DFT results

According to Boltzmann equation in PET-MAD, on a structure that the potential relaxed and DFT didn't, Ba2GeAs2P2 (I212121) (temperature: 300) has a share of the heat-carrying phonons' scattering that is by four-phonon collisions at 300 K by the Boltzmann equation in a learned potential of 8.4 %, a free path beyond which half of the heat is carried at 300 K by the Boltzmann equation in a learned potential of 14.8 nm, a lattice thermal conductivity along a at 300 K by the Boltzmann equation in a learned potential of 1.56 W/(m K), a lattice thermal conductivity along b at 300 K by the Boltzmann equation in a learned potential of 1.11 W/(m K) and a lattice thermal conductivity along c at 300 K by the Boltzmann equation in a learned potential of 0.91 W/(m K).